DFT results

crystal	system	method	remark	polarization switching barrier [meV per formula unit]
Lu- and Nb-codoped o-HfO2 (Pca2₁), Lu at 3.12% and Nb at 3.12% of the cation sublattice	fully relaxed, one Hf30LuNbO64 SQS, lowest unconstrained polarization switching pathway found for 32 f.u.	PBEsol	not checked against measurements	58.0
magnesium-doped ZrO2 in the polar Pca2_1 phase, Mg on 3.12% of cation sites with compensating V_O on 1.56% of O sites	ε = -2% (biaxial), (111) film, Zr31MgO63 SQS supercell, uniform P reversal along the tetragonal-mediated path	LDA	not checked against measurements; probably an upper bound	22.7